Calculated properties

Y$_3$CoAlS$_7$ (P6$_3$, No. 173) by DFT (PBEsol) => volume per atom 19.2 A^3/atom